TiCp adsorbed on Al-terminated γ-TiAl(110) | optB88-vdW//rev-vdW-DF2 (remark: the same calculation in rev-vdW-DF2 missed its lab check) | formation energy w.r.t. Ti(s) + CH4(g) + H2(g) 3.73 eV
cubic O3Y2, Mo at an interstitial site | DD-RSH-CAM | Mo–O nearest-neighbour bond length for charge 0 2.30 Å
gaseous AsMe(SMe), name: (methanethiolato)(methyl)arsenic | ωB97M-V//ωB97X-D3(BJ) (remark: not checked against measurements) | adiabatic ionisation potential (AIP) 7.11 eV
reaction NO* → N* + O* on N-terminated ε-TaN(10-11) | rev-vdW-DF2 | nitrogen-oxygen distance in the activated complex (bond being broken) 1.76 Å | absolute value of the transition-state imaginary frequency, frozen slab 597 1/cm | net atomic Bader charges summed over the adsorbate in the transition state -1.75 e | ZPE difference between transition state and initial state -0.04 eV
Ta [No. 229], freestanding 0.7-nm-thick (110)-oriented thin film, 3 layers of atoms, upper face decorated with ordered oxygen adatoms at an areal density of 6.5 nm⁻² | RPBE on rescaled r2SCAN geometries | density of states at the Fermi energy per conductor atom 1.26 states/(eV atom)
layered hexagonal AlN alloyed with Mg and Si (16.7% and 16.7% of the cation sublattice, respectively), flat layers imposed, zero external stress, random alloy modelled by one Al32Mg8Si8N48 SQS | r2SCAN+rVV10 | ECN of N 4.4 | average bond length of N 1.931 Å
gas-phase reaction Ti(OMe)3(OiPr) → Ti(OMe)3 + OiPr | r2SCAN-D4//PBE0-D3(BJ) (remark: not checked against measurements) | BDE_298 403.0 kJ/mol
gas-phase dissociative electron attachment e⁻ + IrCp(CNMe) → IrCp⁻ + CNMe, CNMe: methyl isocyanide | B2GP-PLYP-D3(BJ)//ωB97X-D3(BJ) (remark: not checked against measurements; a ground state's spin is unsure) | thermochemical reaction threshold ΔE(0 K) 1.97 eV
amorphous Al2O3 with 7.2 OH per nm², F atom (bonded to Hf; one of 3 alike) of intact adsorbed HfF4, coverage 0.90 per nm² | PBEsol ΔSCF on r2SCAN+rVV10 geometries (remark: its lab check passed, but had no case like this; one small patch, and a learned potential made the glass; the surface is metastable, as it has a lower form; a bond of the surface opens) | F 1s binding energy (referenced to the vacuum level of the adsorbate-free surface, calibrated to one measured line) 689.17 eV
clean Ru(0001) surface, N atom (in C5H16NSi2; bonded to H and 2 Si, and to Ru of the surface) of reacted SiMe3(NHSiMe3) (split into C5H16NSi2 (on Ru) and CH3 (on Ru)), θ = 0.99 nm⁻² | r2SCAN on r2SCAN+rVV10 geometries (remark: other products may be lower) | N Bader charge (ground state) -1.84 e | Bader atomic charge q(N) in the core-hole final state, hole charge counted -1.57 e | number of electrons gained by the adsorbate on core-hole formation from Bader analysis, which overestimates the charge transfer 0.65
amorphous SiO2 with 4.1 OH groups/nm², N atom (in C2H8NSi; bonded to 2 C and Si; accepting an H bond from O) of the adsorbed product of the step O-SiH(NMe2)2* → O-SiH2(NMe2)* + MeN=CH2 (earlier: SiH(NMe2)3 binds at O-H and loses NMe2 as HNMe2), θ = 0.69 nm⁻² | PBEsol ΔSCF on r2SCAN+rVV10 geometries (remark: not checked against measurements; one small patch, and a learned potential made the glass; the surface is metastable, as it has a lower form; the product may have lower forms) | N 1s binding energy shift with respect to N bound to 2 C and one Si in gaseous tris(dimethylamino)silane 1.04 eV
interstitial In in a-Si:H with 10 at.% H, charge state +1, averaged over cells | r2SCAN (remark: a learned potential made the glass; a saddle is unconfirmed) | total magnetisation at the diffusion saddle point 0 μB | distance from In to its nearest atom at the transition state of migration 2.60 Å | host strain energy at the saddle point of the hop 2.21 eV
H2O adsorbed on CsCl-type RuSi(110) with Ru/Si termination | r2SCAN+rVV10//rev-vdW-DF2 (remark: the same calculation in rev-vdW-DF2 missed its lab check) | surface binding energy of the adsorbate, Eb (negative if bound) -0.56 eV
a 3-atom Rh cluster on bare GaN(10-10), lowest form found, unreacted with the surface | r2SCAN+rVV10 (remark: this method missed its lab check) | energy gain per atom on clustering of isolated adatoms (positive if clustering is favorable) 0.78 eV | single-atom removal energy, referenced to an isolated adatom on the surface 0.96 eV | E/atom above the bulk metal 1.86 eV | cohesive energy per atom of the adsorbed cluster, including its bonding to the surface, vs. free atoms (positive = bound) 3.93 eV
CoSi2 [No. 225], Mo diffusion via vacancies, occupying the Co lattice site, associated with a missing Co atom | optB86b-vdW on r2SCAN geometries (remark: not checked against measurements; a structure wasn't relaxed in its final electronic state; an upper bound; activation energies built on it missed their lab check) | migration barrier in all three dimensions 2.33 eV | E_saddle,max (solute hops) − E_min (solute–vacancy pair) 1.21 eV
the reaction ZrI4* + Si* → ZrI3* + SiI* on Si-terminated ZrSi2(021) (axes c < a < b) | optB88-vdW//rev-vdW-DF2 (remark: this method puts whole depositions too far uphill) | reaction energy for separately adsorbed reactants and products -0.24 eV
180-degree domain wall lying in (010) in ferroelectric Pca21 HfO2, Pbca-like wall (tetragonal pattern reversed, polar layers in register), +1% biaxial strain across the polar axis | PBEsol (remark: not checked against measurements) | DW energy -11.7 mJ/m² | barrier for the whole wall to move one step, with oxygen staying in its cation tetrahedron 595.2 mJ/m² | polarization step across the wall, oxygen staying in its cation tetrahedron 102.0 μC cm⁻²
the reaction SiHN(C(CH3)(NCH3))(CH3)* → Me-amd* + SiH* on Sc/Si-terminated ScSi(010) (axes c < a < b), Me-amd: N,N'-dimethylacetamidinate | rev-vdW-DF2 (remark: not checked against measurements; the program warned about an electronic state) | reaction energy for separately adsorbed reactants and products -1.09 eV
asymmetric 38.8° grain boundary (-8 -11 10)/(16 -5 -2) (Σ95) in fcc Cu | r2SCAN | largest interstitial site radius, center to nearest nucleus 1.99 Å
Si–O bond-breaking reaction of HF with the hafnium silicate cluster Si(OH)3-OHf(OH)3 in water, 3 added explicit waters, c(etchant) = 1 mol/L, along the associative path | PBE0-D3(BJ)/SMD//B3LYP-D4 (remark: this method missed its lab check; the metal has fewer neighbors than in many solids, so may react far more easily than its film; the metal may hold too few waters; forms with a further bridge, which can be much lower, were left out) | ΔG‡ at 25 °C (maximum rise in G from the reactants or any prior minimum) 61.9 kJ/mol | log10 of the Eyring rate constant per bond (s⁻¹) at 25 °C and 1 M etchant 2.0
gaseous TiF(NH3), name: amminefluorotitanium | CCSD(T)//ωB97X-D3(BJ) (remark: not checked against measurements; spin-contaminated) | vertical detachment energy of the anion 0.66 eV
amorphous In-Ga oxide (In:Ga = 3:1), O atom (bonded to 2 In and 1 Ga; to 3 In and 1 Ga without the defect; 2.92 Å from the defect) at interstitial H (charge +1; as a hydroxyl; nearest metals In at 2.4 Å, Ga at 2.7 Å, In at 2.7 Å, In at 2.8 Å and In at 2.9 Å) | r2SCAN (remark: not checked against measurements; a learned potential made the glass; without the cell's charged background, about 0.2 eV higher per unit of positive charge; with the core hole its sign may differ) | initial-state O 1s core-level binding energy shift relative to the O average in the defect-free film 0.64 eV | initial-state contribution to the O 1s binding energy shift, referenced to the same atom with no defect present -0.09 eV
otherwise H-saturated Si(110), reaction PCl3(g) → PCl2* + Cl* (dissociative adsorption) at two bonded surface atoms (bare Si and bare Si), cell cross-section 1.25 nm² parallel to the surface | r2SCAN+rVV10 | new P-Si bond length in the product 2.36 Å | new Cl-Si bond length in the product 2.09 Å
the gas-phase dissociative electron attachment e⁻ + CF3OCH3 → CF3OCH2 + H⁻, parent molecule: methyl trifluoromethyl ether | r2SCAN-D4//ωB97X-D3(BJ) (remark: not checked against measurements) | thermochemical reaction threshold ΔE(0 K) 3.37 eV
a-InGaZnO4 model prepared by cooling at 270 K/ps, O atom (bonded to 1 In and 2 Ga at 1.87 to 2.09 Å), defect-free, melt-quenched sample 4 | LAK on r2SCAN geometries (remark: such values missed their lab check; a learned potential made the glass) | C_Q(¹⁷O) 4.65 MHz
monoclinic (P21/c) HfO2 with Si on 6.25% of the cation sites, clamped to the polar phase's (001) plane at -3% biaxial strain, in its own lowest orientation, one quasi-random Hf30Si2O64 cell | r2SCAN (remark: not checked against measurements) | min(apc, bpc, cpc) 4.847 Å | bpc (apc ≤ bpc ≤ cpc) 5.139 Å | length of the longest pseudocubic cell edge 5.387 Å
interstitial H in amorphous In-Zn oxide (In:Zn = 2:1), 168-atom sample no. 5, Fermi level at the conduction band minimum, against ½H2 | DD-PBE0 (remark: a learned potential made the glass; the activation energy is too high, to judge by measurements) | E_f + Em (lowest formation energy, long-range migration barrier), q = +1 0.10 eV
substrate-free ZrO2 film with a thickness of 6 cation layers, cut parallel to the (001) plane of the polar Pca21 crystal, polar c axis, 2 F⁻ adsorbed on the positive surface and 2 O replaced by F on the negative surface per 27 Å² cell, faces labeled by the as-cut polarization | one-shot HSE06 on r2SCAN+rVV10 orbitals and geometries (remark: not checked against measurements; the film left that phase as it relaxed, and what it became depends on the search) | area-normalized excess energy ΔE/2A (average of both faces, relative to the crystal and free HF and H2O at 0 K) -0.304 J/m2 | ΔE vs. bulk m-phase (P21/c) and free HF and H2O at 0 K -22.0 meV per cation
HfZrO4 [Pc], In migration by the interstitial mechanism, an ordered alloy, path: the lowest for long-range travel along one line, charge +3 | r2SCAN (remark: depends on the cell's size; a rival form or path lies close; not checked against measurements) | lowest eigenvalue of the saddle-point elastic dipole tensor relative to the orientation-averaged ground state (positive for lattice expansion) -13.6 eV | middle principal value of the elastic dipole difference between the transition state and the orientational average of the ground state, positive for expansion -0.1 eV | largest principal value of the saddle-point elastic dipole tensor relative to the orientationally averaged ground-state dipole tensor (positive for lattice expansion) 12.7 eV
Ti(HBr)N on the mixed nitrogen/titanium-terminated TiN (100) surface | RPBE//rev-vdW-DF2 (remark: the same calculation in rev-vdW-DF2 missed its lab check; some starts fell apart, so it may be short-lived) | reaction energy to form it from solid titanium and gaseous HBr, NH3 and H2 1.21 eV
substitutional nitrogen impurity (N_O) in amorphous In-Ga-Zn-O of composition In:Ga:Zn = 2:1:1, first shell of the O site before the defect is introduced: Zn at 1.97 Å, In at 2.16, 2.18 and 2.26 Å | HSE06 (remark: a learned potential made the glass; not checked against measurements, and a related check on crystals missed; a single hole may be bound too weakly; one site in one model) | charge-state transition level (1+/0) under the CBM 0.97 eV | charge-state transition level (0/1-) under the CBM 0.92 eV | charge-state transition level (1+/0) referenced to the VBM 1.42 eV | charge-state transition level (0/1-) referenced to the VBM 1.46 eV
O atom adsorbed on bare IrO2(110), θ = 0.83 nm⁻² | r2SCAN+rVV10 (remark: the thin slab distorts) | surface preparation energy (distortion to the adsorption geometry) 0.42 eV | adsorbate-surface interaction energy E_int at the adsorbed geometry -4.58 eV | non-local dispersion part of the adsorption energy -0.10 eV | ΔE_ZPE on adsorption 0.08 eV | ω_max of the adsorbate (harmonic) 794 1/cm